Within PET-OMAD-S (machine-learned potential), monoclinic Ag4Cd2SnGeS8 [Pm] is found to have a formation enthalpy of -0.35 eV/atom.
Within HSE, orthorhombic Ni6GaAl5 [Cmmm] (remark: doubtful: it includes the strain energy of another functional's geometry) is found to have a formation enthalpy of -0.68 eV/atom.
Within r2SCAN+rVV10, monoclinic Pb4SSe3 [P2_1/m] is found to have a formation enthalpy of -0.68 eV/atom.
Within HSE, Ca3Mg2In3 [Immm] (remark: doubtful: it includes the strain energy of another functional's geometry) is found to have a formation enthalpy of -0.33 eV/atom.
cubic TlTaF6 [Fm-3m] was studied in SevenNet-l3i5 (machine-learned potential), where its formation enthalpy equals -3.03 eV/atom.
tetragonal SrY4In5 [P4/mmm] was studied in HSE (remark: doubtful: it includes the strain energy of another functional's geometry), where its formation enthalpy equals -0.56 eV/atom.
LaIrPtSi2 [P4/nmm] was studied in HSE (remark: doubtful: it includes the strain energy of another functional's geometry), where its formation enthalpy equals -1.28 eV/atom.
Within HSE, LaPt2SnP [P4/nmm] (remark: doubtful: it includes the strain energy of another functional's geometry) is found to have a formation enthalpy of -1.13 eV/atom.
AgPd7Al [Imm2] was studied in r²SCAN, where its formation enthalpy equals -0.30 eV/atom.
tetragonal Nb2PdSi2 [P4/mbm] was studied in SevenNet-l3i5 (machine-learned potential) (remark: doubtful: it relaxed to a cell whose proportions differ from the given one's by over 8%), where its formation enthalpy equals -0.58 eV/atom.
tetragonal CsRb3Mg4P4 [I4mm] was studied in HSE, where its formation enthalpy equals -0.69 eV/atom.
monoclinic Y5Ta2O12 [C2/m] was studied in MACE-MPA-0 (machine-learned potential), where its formation enthalpy equals -3.48 eV/atom.
K2Se5 [C2/m] was studied in LAK (remark: doubtful: it includes the strain energy of another functional's geometry), where its formation enthalpy equals -0.66 eV/atom.
K3ScF6 [C2/m] was studied in r2SCAN+rVV10, where its formation enthalpy equals -3.59 eV/atom.
Within r²SCAN, Ni3Ag6Sb2 [C2/m] (remark: doubtful: it includes the strain energy of another functional's geometry) is found to have a formation enthalpy of 0.19 eV/atom.
Within HSE, trigonal La6RhCo2 [P-31m] (remark: doubtful: it includes the strain energy of another functional's geometry) is found to have a formation enthalpy of -0.14 eV/atom.
orthorhombic Ti2TaAl3 [Cmmm] was studied in r2SCAN+SOC, where its formation enthalpy equals -0.40 eV/atom.
monoclinic La5P4Sb [C2/m] was studied in GGA-PBEsol, where its formation enthalpy equals -1.48 eV/atom.
Within MACE-MPA-0 (machine-learned potential), FeCo3Pd2 [P-3m1] is found to have a formation enthalpy of 0.11 eV/atom.
orthorhombic La2CuSn6 [Amm2] was studied in MS-PBEl (remark: doubtful: it includes the strain energy of another functional's geometry), where its formation enthalpy equals -0.56 eV/atom.
Within r2SCAN+SOC, Pt8CuAg [P4/m] is found to have a formation enthalpy of -0.02 eV/atom.
Within r²SCAN, W3OsS4 [P-1] is found to have a formation enthalpy of -0.24 eV/atom.
monoclinic Mo3S4Te2 [Cm] was studied in vdW-DF2, where its formation enthalpy equals -0.64 eV/atom.
Within HSE, Zr3Zn4In2 [C2/m] (remark: doubtful: it includes the strain energy of another functional's geometry) is found to have a formation enthalpy of -0.34 eV/atom.